Simulation summary

| Compound | Symmetry | System | experiment | Theory | Remark | Result |
|---|---|---|---|---|---|---|
| NiCu2Al | Cm | neutral Cu vacancy (next to 3 Al and 9 Cu), 36-atom cell | - | r2SCAN+rVV10 | - | density of states within about 0.4 eV of the Fermi level 0.501 states/eV per atom |
| ordered Pt2Ge0.2Si0.8 | #2 | point defect Sn_Si (site 2 of 2), 1 in 8 | - | DFT-HSE06 | doubtful: it includes the strain energy of another functional's geometry | substitution energy 0.8 eV |
| PtCo2 | #62 | - | - | DFT-PBEsol | - | volume 12 Å³ per atom |
| Re2SSeTe2 | - | point defect Po_S in a sheet, 1 in 6 | - | DFT-PBEsol | doubtful: the cell isn't fully relaxed | electron affinity 4.0 eV |
| Pd2La2SiAs | #187 | (11-20) slab, 8.6 Å film | - | DFT-r2SCAN | - | mean distance to the nearest neighbour 2.650 Å; distance between the film's outermost nuclei 6.821 Å; shortest distance between two atoms 2.429 Å |
| PbCdSn2Se4 | Pmmm | - | - | DFT-PBEsol | - | computed gap between filled and empty levels 0.000 eV |
| β-Ca3N2 | - | point defect Zn_Ca, 1 in 18 | undoped Ca3N2 (α, anti-bixbyite, Ia-3): band gap = 1.55 eV | DD-RSH-CAM | - | computed widest gap near the Fermi level 2.026 eV; computed gap between filled and empty levels 2.026 eV |
| Cu2Ni2Co | #164 | point defect Mn_Co, 1 in 7 | - | PBEsol+DMFT | - | largest lasting moment of a d shell in the paramagnet 3.297 μB; largest instantaneous moment of a d shell 3.512 μB |
| TiIr2In | P4/mmm | neutral N interstitial, 32-atom cell, from the pure elements | - | SevenNet-l3i5 (machine-learned potential) | - | formation energy 0.0 eV |
| Hf6ZrC3N4 | C2/m | neutral C vacancy (site 1 of 2), 42-atom cell | - | DFT-HSE06 | - | density of states within about 0.4 eV of the Fermi level 0.191 states/eV per atom |
| Al3In4As4Sb3 | #160 | point defect V_As^{0} (site 1 of 4), 42-atom cell, from the pure elements | - | DFT-PBEsol | doubtful: it relaxed to a cell whose proportions differ from the given one's by over 8% | formation energy 1.8 eV |
| FeNiCu2 | P4mm | (110) surface, 7.1 Å film | - | DFT-r2SCAN | - | density of states within about 0.2 eV of the Fermi level 0.651 states/eV per atom; spin polarisation near the Fermi level -57.01 %; largest spin moment on one atom 3.177 μB |
| AlGa3N2P2 | #8 | - | - | PET-OMAD-S (machine-learned potential) | - | volume 15 Å³ per atom |
| Zn3LaN3 | #194 | point defect V_La^{0}, 42-atom cell | - | BLYP | - | net spin moment of the cell 1.048 μB; largest spin moment on one atom 0.141 μB |
| Mo6V | #166 | (0001) slab, 18.8 Å film | - | DFT-HSE06 | - | computed band gap 0.0 eV |
| CrHfS2Te2 | #10 | - | - | r2SCAN+rVV10 | - | net magnetic moment 0.4 μB per atom |
| LaO2 | #2 | point defect Cl_O (site 3 of 3), 1 in 18 | - | DFT-HSE06 | doubtful: the cell isn't fully relaxed | density of states within about 0.4 eV of the Fermi level 0.196 states/eV per atom |
| Mn2PuSi2 | #139 | - | - | DFT-PBEsol | - | density of states within about 0.2 eV of the Fermi level 1.713 states/eV per atom; spin polarisation near the Fermi level 78.00 %; largest spin moment on one atom 4.591 μB |
| Y3Pd2Cd4 | C2/m | - | - | DFT-r2SCAN | - | volume 23 Å³ per atom |
| In7Pd2Ca | #139 | (100) slab, 9.2 Å film | - | DFT-r2SCAN | - | work function 4.1 eV |
| Sn3Y4 | #220 | point defect Sn_Y^{0}, 28-atom cell, Y-rich | - | DFT-PBEsol | - | formation energy 3.7 eV |
| Al2NP | #115 | point defect Cu_i^{0}, 32-atom cell | - | DFT-r2SCAN | - | largest shift of a host atom 1.639 Å |
| RbNiBr3 | P63/mmc | (10-10) surface, 12.5 Å film | - | DFT-r2SCAN | not the ground state | ionization potential 5.5 eV |
| fergusonite NbLaO4 | - | point defect Re_Nb, 1 in 4 | - | r2SCAN+D3(BJ) | - | net spin moment of the cell 2 μB |
| PdZrHfMg | #99 | - | - | DFT (LDA) | - | density of states within about 0.4 eV of the Fermi level 0.616 states/eV per atom |
| TaNi7 | Fm-3m | neutral Ni vacancy (next to 12 Ni), 32-atom cell | - | DFT-r2SCAN | - | mean outward shift of the defect site's first shell of neighbours -0.015 Å; largest shift of a host atom 0.015 Å |
| SrGe2 | #166 | point defect As_Ge (site 1 of 2), 1 in 16 | - | DFT (LDA) | doubtful: it includes the strain energy of another functional's geometry | substitution energy -0.2 eV |
| Y3RhIn2Al3 | P-62m | - | - | DFT-r2SCAN | - | formation energy -0.8 eV per atom |
| Pt2Nb2Ca | #69 | - | - | PET-OMAD-S (machine-learned potential) | doubtful: it relaxed to a cell whose proportions differ from the given one's by over 8% | shear modulus (Hill average) 23.58 GPa; Young's modulus (Hill average) 66.89 GPa; Poisson's ratio (Hill average) 0.418; longitudinal speed of sound in a polycrystal 4.021 km/s; transverse speed of sound in a polycrystal 1.507 km/s; elastic Debye temperature 188.5 K |
| SnSiO4 | Pmmm | - | - | DFT-r2SCAN | - | hole mass (harmonic mean over directions) 1.679 m_e |
| Al2Pd8Sb | #12 | (100) slab, 6.6 Å film | - | BEEF-vdW | doubtful: it includes the strain energy of another functional's geometry | surface energy 1.6 J/m² |
| Np4SO3 | #221 | point defect Br_S, 1 in 4 | - | DFT-PBEsol | - | substitution energy 3.7 eV |